Calculations on the fluorinated rutile SnO2(110) surface (4.7 terminal and 4.7 bridging F per nm²) after adsorption of 1.6 HF per nm² (1.29 nm^2 surface supercell) with r2SCAN+rVV10 (remark: from a provisional projection; sensitive to the slab's thickness) yield a ⟨ICOHP⟩ of F–H bonds, added F bound to 1 H of -9.24 eV and an ICOBI_avg (F–H) for added F with 1 F–H bonds of 0.66.
Calculations on the initially clean α-MoO3(010) surface after adsorption of 0.8 HF molecules per nm² (1.29 nm^2 surface supercell) with r2SCAN+rVV10 (remark: from a provisional projection; the slab may be too thin) yield a ⟨ICOHP⟩ of F–H bonds, added F bound to 1 H of -9.38 eV and an ICOBI_avg (F–H) for added F with 1 F–H bonds of 0.68.